DFT results

compound, symmetry, case, functional, remark, highest phonon wavenumber at q = 0 (without LO–TO splitting) [cm-1], measured
Cr2Nb2C3, "C2/m, monoclinic", -, MACE-MPA-0 (machine-learned potential), without LO-TO splitting, 677, -
wurtzite beryllium oxide, -, -, PBEsol, without LO-TO splitting, 871, "highest zone-centre phonon = 1097 cm⁻¹ (bromellite, Raman)"
CaCdAl4Ge2, "R-3m, rhombohedral", -, PET-OMat-S (machine-learned potential), without LO-TO splitting, 265, -
Li5PSe, P4/mmm, -, MACE-MPA-0 (machine-learned potential), without LO-TO splitting, 445, -
Cr2FeNi3, "P4/mmm, tetragonal", -, PBEsol, without LO-TO splitting, 303, -
TaW3Se8, "P-6m2, hexagonal", -, GFN1-xTB (tight binding), without LO-TO splitting, 308, -
CoRhAl, "P3m1, trigonal", -, PET-OMat-S (machine-learned potential), without LO-TO splitting, 373, -
CuNb, "Pm-3m, cubic", on the lattice of CuZr, PBEsol, without LO-TO splitting, 105, -
LaY2O4I, "P4/mmm, tetragonal", -, BEEF-vdW, without LO-TO splitting, 504, -
CdHgSSe, P3m1, -2.4% biaxial strain in the (0001) plane, MACE-MPA-0 (machine-learned potential), without LO-TO splitting, 235, -
C4H12F4O2S2Sn2, "P-1, triclinic", at 4.5 GPa, rVV10, without LO-TO splitting, 3136, -
Fe2Pt7, Fmmm, -, PBEsol, without LO-TO splitting, 233, -
RbLiPbF6, P312, -, PET-MAD-S 1.6 (machine-learned potential), without LO-TO splitting, 512, -
CsAl5S8, "C2/m, monoclinic", -, MACE-MPA-0 (machine-learned potential), without LO-TO splitting, 420, -
Y5HfN6, "C2/m, monoclinic", -, MACE-MPA-0 (machine-learned potential), without LO-TO splitting, 557, -
Li2HCl, "R-3m, rhombohedral", +2% biaxial strain in the (0001) plane, WC, without LO-TO splitting, 734, -
CeRuCr, Imma, -, PET-OMat-S (machine-learned potential), not the ground state; without LO-TO splitting, 234, -
Sc6CoSe2, "P-62m, hexagonal", -, SevenNet-0 (machine-learned potential), without LO-TO splitting, 223, -
Pd6AuIn2, "C2/m, monoclinic", -, PET-OMat-S (machine-learned potential), without LO-TO splitting, 174, -
NbW8, I4/mmm, -, MACE-MPA-0 (machine-learned potential), without LO-TO splitting, 244, -
ZnAsP, "P3m1, trigonal", -, MACE-MPA-0 (machine-learned potential), without LO-TO splitting, 235, -
Pb2SnSiP4, "I-4, tetragonal", -, LDA, doubtful: it relaxed to a cell whose proportions differ from the given one's by over 8%; without LO-TO splitting, 479, -
Lu3O8, P-62m, -, LDA+U, without LO-TO splitting, 525, -
ZnSiBiSb, "I2_12_12_1, orthorhombic", -, r²SCAN, without LO-TO splitting, 325, -
KBaBi, F-43m, -, PET-MAD-S 1.6+D3(BJ) (machine-learned potential), without LO-TO splitting, 115, -
Pb2Mo2NO5, "P4/mmm, tetragonal", -, PBEsol, without LO-TO splitting, 680, -
CdHgSTe, "P3m1, trigonal", -, LDA, without LO-TO splitting, 253, -
LaAu2Cu2, "I4/mmm, tetragonal", -, HSE06, without LO-TO splitting, 164, -
Fr4CaP2, "R-3m, rhombohedral", -, PET-MAD-S 1.6 (machine-learned potential), without LO-TO splitting, 317, -
FeCo4Zn2Sn, "P4/mmm, tetragonal", -, MACE-MPA-0 (machine-learned potential), without LO-TO splitting, 245, -
BaBiN3, Pm-3m, -, HSE12, without LO-TO splitting, 570, -
NiMg3, "Pm-3m, cubic", -, PBEsol, without LO-TO splitting, 340, -